Compound, System, Method, Remark, Result
neutral Be atom interacting with a neutral C atom in vacuum, "lowest state found, E(AB) − E(A) − E(B)", scalar-relativistic Hartree-Fock, not checked against measurements, interatomic potential energy U(r) at r = 0.05 Å 5148.6 eV; interatomic potential energy U(r) at r = 0.07 Å 3322.7 eV; interatomic potential energy U(r) at r = 0.1 Å 2029.4 eV; interatomic potential energy U(r) at r = 0.125 Å 1461.3 eV; interatomic potential energy U(r) at r = 0.15 Å 1098.4 eV; interatomic potential energy U(r) at r = 0.2 Å 667.2 eV
neutral Zn atom interacting with a neutral Re atom in vacuum, "lowest state found, E(AB) − E(A) − E(B)", scalar-relativistic PBE0, not checked against measurements, interatomic potential energy U(r) at r = 0.8 Å 441.2 eV; interatomic potential energy U(r) at r = 0.9 Å 264.4 eV
neutral Sn atom interacting with a neutral La atom in vacuum, "lowest state found, E(AB) − E(A) − E(B)", scalar-relativistic PBE0, not checked against measurements, interatomic potential energy U(r) at r = 0.35 Å 10071.7 eV; interatomic potential energy U(r) at r = 0.4 Å 7025.3 eV; interatomic potential energy U(r) at r = 0.45 Å 5026.7 eV; interatomic potential energy U(r) at r = 0.5 Å 3687.8 eV; interatomic potential energy U(r) at r = 0.6 Å 2028.6 eV; interatomic potential energy U(r) at r = 0.7 Å 1205.2 eV
neutral Cl atom interacting with a neutral Os atom in vacuum, "lowest state found, E(AB) − E(A) − E(B)", scalar-relativistic r²SCAN, "not checked against measurements; lacks spin-orbit coupling, which matters here", interatomic potential energy U(r) at r = 1.6 Å 3.834 eV; interatomic potential energy U(r) at r = 1.8 Å -1.688 eV; interatomic potential energy U(r) at r = 2 Å -3.471 eV
neutral Se atom interacting with a neutral Y atom in vacuum, "lowest state found, E(AB) − E(A) − E(B)", scalar-relativistic r²SCAN, not checked against measurements, interatomic potential energy U(r) at r = 2.2 Å -4.544 eV
an isolated pair of neutral P and Re atoms, "lowest electronic state found, relative to the separate atoms", scalar-relativistic PBE0, "not checked against measurements; lacks spin-orbit coupling, which matters here", interatomic potential energy U(r) at r = 0.9 Å 194.1 eV; interatomic potential energy U(r) at r = 1 Å 120.5 eV; interatomic potential energy U(r) at r = 1.1 Å 75.76 eV; interatomic potential energy U(r) at r = 1.2 Å 48.16 eV; interatomic potential energy U(r) at r = 1.3 Å 29.85 eV; interatomic potential energy U(r) at r = 1.4 Å 17.27 eV
neutral V atom interacting with a neutral Lu atom in vacuum, "lowest state found, E(AB) − E(A) − E(B)", scalar-relativistic PBE0, not checked against measurements, interatomic potential energy U(r) at r = 1.3 Å 29.32 eV; interatomic potential energy U(r) at r = 1.4 Å 17.77 eV; interatomic potential energy U(r) at r = 1.5 Å 10.60 eV; interatomic potential energy U(r) at r = 1.6 Å 6.261 eV; interatomic potential energy U(r) at r = 1.8 Å 1.928 eV; interatomic potential energy U(r) at r = 2 Å 0.252 eV
neutral Na atom interacting with a neutral I atom in vacuum, "lowest state found, E(AB) − E(A) − E(B)", scalar-relativistic LDA, not checked against measurements, interatomic potential energy U(r) at r = 0.2 Å 10315.1 eV; interatomic potential energy U(r) at r = 0.25 Å 6356.2 eV; interatomic potential energy U(r) at r = 0.3 Å 4221.3 eV; interatomic potential energy U(r) at r = 0.35 Å 2944.1 eV; interatomic potential energy U(r) at r = 0.4 Å 2092.4 eV; interatomic potential energy U(r) at r = 0.45 Å 1510.4 eV
neutral Ne atom interacting with a neutral Ni atom in vacuum, "lowest state found, E(AB) − E(A) − E(B)", scalar-relativistic ωB97M-V, not checked against measurements, interatomic potential energy U(r) at r = 1 Å 40.94 eV; interatomic potential energy U(r) at r = 1.1 Å 24.49 eV; interatomic potential energy U(r) at r = 1.2 Å 14.62 eV; interatomic potential energy U(r) at r = 1.3 Å 8.817 eV; interatomic potential energy U(r) at r = 1.4 Å 5.465 eV; interatomic potential energy U(r) at r = 1.5 Å 3.488 eV
an isolated pair of neutral N and Ir atoms, "lowest electronic state found, relative to the separate atoms", scalar-relativistic ωB97M-V, not checked against measurements, interatomic potential energy U(r) at r = 0.2 Å 8446.4 eV; interatomic potential energy U(r) at r = 0.25 Å 5192.0 eV; interatomic potential energy U(r) at r = 0.3 Å 3382.2 eV; interatomic potential energy U(r) at r = 0.35 Å 2265.6 eV; interatomic potential energy U(r) at r = 0.4 Å 1564.6 eV; interatomic potential energy U(r) at r = 0.45 Å 1113.8 eV
neutral Cu atom interacting with a neutral Rb atom in vacuum, "lowest state found, E(AB) − E(A) − E(B)", scalar-relativistic PBE0, not checked against measurements, interatomic potential energy U(r) at r = 2 Å 0.804 eV; interatomic potential energy U(r) at r = 2.2 Å -0.294 eV; interatomic potential energy U(r) at r = 2.4 Å -0.907 eV
neutral Zn atom interacting with a neutral Pd atom in vacuum, "lowest state found, E(AB) − E(A) − E(B)", scalar-relativistic CCSD(T), not checked against measurements, interatomic potential energy U(r) at r = 2 Å -0.406 eV; interatomic potential energy U(r) at r = 2.2 Å -1.073 eV
an isolated pair of neutral Ti and Cr atoms, "lowest electronic state found, relative to the separate atoms", scalar-relativistic LDA, not checked against measurements, interatomic potential energy U(r) at r = 0.5 Å 991.3 eV; interatomic potential energy U(r) at r = 0.6 Å 521.1 eV; interatomic potential energy U(r) at r = 0.7 Å 276.3 eV; interatomic potential energy U(r) at r = 0.8 Å 152.1 eV; interatomic potential energy U(r) at r = 0.9 Å 85.63 eV; interatomic potential energy U(r) at r = 1 Å 48.12 eV
neutral B atom interacting with a neutral Sb atom in vacuum, "lowest state found, E(AB) − E(A) − E(B)", scalar-relativistic r²SCAN, not checked against measurements, interatomic potential energy U(r) at r = 0.9 Å 73.95 eV; interatomic potential energy U(r) at r = 1 Å 47.73 eV; interatomic potential energy U(r) at r = 1.1 Å 30.89 eV; interatomic potential energy U(r) at r = 1.2 Å 19.57 eV; interatomic potential energy U(r) at r = 1.3 Å 11.79 eV; interatomic potential energy U(r) at r = 1.4 Å 6.465 eV
neutral K atom interacting with a neutral Rb atom in vacuum, "lowest state found, E(AB) − E(A) − E(B)", scalar-relativistic CCSD(T), not checked against measurements, interatomic potential energy U(r) at r = 1.5 Å 27.71 eV; interatomic potential energy U(r) at r = 1.6 Å 20.25 eV; interatomic potential energy U(r) at r = 1.8 Å 10.74 eV; interatomic potential energy U(r) at r = 2 Å 5.652 eV; interatomic potential energy U(r) at r = 2.2 Å 2.976 eV; interatomic potential energy U(r) at r = 2.4 Å 1.565 eV
neutral As atom interacting with a neutral Se atom in vacuum, "lowest state found, E(AB) − E(A) − E(B)", scalar-relativistic LDA, not checked against measurements, interatomic potential energy U(r) at r = 0.25 Å 11318.6 eV; interatomic potential energy U(r) at r = 0.3 Å 7332.0 eV; interatomic potential energy U(r) at r = 0.35 Å 4875.4 eV; interatomic potential energy U(r) at r = 0.4 Å 3402.1 eV; interatomic potential energy U(r) at r = 0.45 Å 2430.6 eV; interatomic potential energy U(r) at r = 0.5 Å 1767.9 eV
neutral He atom interacting with a neutral Rh atom in vacuum, "lowest state found, E(AB) − E(A) − E(B)", scalar-relativistic LDA, not checked against measurements, interatomic potential energy U(r) at r = 1.3 Å 1.681 eV; interatomic potential energy U(r) at r = 1.4 Å 0.556 eV; interatomic potential energy U(r) at r = 1.5 Å -0.034 eV; interatomic potential energy U(r) at r = 1.6 Å -0.308 eV; interatomic potential energy U(r) at r = 1.8 Å -0.405 eV; interatomic potential energy U(r) at r = 2 Å -0.298 eV
an isolated pair of neutral Sn and Ta atoms, "lowest electronic state found, relative to the separate atoms", scalar-relativistic CCSD(T), "not checked against measurements; lacks spin-orbit coupling, which matters here", interatomic potential energy U(r) at r = 2.2 Å -0.871 eV; interatomic potential energy U(r) at r = 2.4 Å -1.759 eV
neutral Tc atom interacting with a neutral Cs atom in vacuum, "lowest state found, E(AB) − E(A) − E(B)", scalar-relativistic LDA, not checked against measurements, interatomic potential energy U(r) at r = 0.35 Å 8837.2 eV; interatomic potential energy U(r) at r = 0.4 Å 6094.3 eV; interatomic potential energy U(r) at r = 0.45 Å 4395.9 eV; interatomic potential energy U(r) at r = 0.5 Å 3264.2 eV; interatomic potential energy U(r) at r = 0.6 Å 1859.3 eV; interatomic potential energy U(r) at r = 0.7 Å 1074.3 eV
neutral N atom interacting with a neutral Ag atom in vacuum, "lowest state found, E(AB) − E(A) − E(B)", scalar-relativistic ωB97M-V, not checked against measurements, interatomic potential energy U(r) at r = 0.15 Å 10780.8 eV; interatomic potential energy U(r) at r = 0.2 Å 6308.3 eV; interatomic potential energy U(r) at r = 0.25 Å 3938.0 eV; interatomic potential energy U(r) at r = 0.3 Å 2571.2 eV; interatomic potential energy U(r) at r = 0.35 Å 1755.5 eV; interatomic potential energy U(r) at r = 0.4 Å 1249.1 eV
an isolated pair of neutral Ta and Bi atoms, "lowest electronic state found, relative to the separate atoms", scalar-relativistic ωB97M-V, not checked against measurements, interatomic potential energy U(r) at r = 1 Å 353.5 eV; interatomic potential energy U(r) at r = 1.1 Å 228.6 eV
an isolated pair of neutral Cu and Ru atoms, "lowest electronic state found, relative to the separate atoms", scalar-relativistic LDA, not checked against measurements, interatomic potential energy U(r) at r = 0.3 Å 8097.8 eV; interatomic potential energy U(r) at r = 0.35 Å 5440.0 eV; interatomic potential energy U(r) at r = 0.4 Å 3762.4 eV; interatomic potential energy U(r) at r = 0.45 Å 2688.2 eV; interatomic potential energy U(r) at r = 0.5 Å 1974.6 eV; interatomic potential energy U(r) at r = 0.6 Å 1037.4 eV
neutral C atom interacting with a neutral Zr atom in vacuum, "lowest state found, E(AB) − E(A) − E(B)", scalar-relativistic PBE0, not checked against measurements, interatomic potential energy U(r) at r = 0.9 Å 61.67 eV; interatomic potential energy U(r) at r = 1 Å 34.55 eV; interatomic potential energy U(r) at r = 1.1 Å 17.80 eV; interatomic potential energy U(r) at r = 1.2 Å 7.780 eV; interatomic potential energy U(r) at r = 1.3 Å 1.815 eV; interatomic potential energy U(r) at r = 1.4 Å -1.681 eV
an isolated pair of neutral Cl and Tc atoms, "lowest electronic state found, relative to the separate atoms", scalar-relativistic ωB97M-V, not checked against measurements, interatomic potential energy U(r) at r = 0.6 Å 768.4 eV; interatomic potential energy U(r) at r = 0.7 Å 468.9 eV; interatomic potential energy U(r) at r = 0.8 Å 291.7 eV; interatomic potential energy U(r) at r = 0.9 Å 178.4 eV; interatomic potential energy U(r) at r = 1 Å 109.7 eV; interatomic potential energy U(r) at r = 1.1 Å 69.18 eV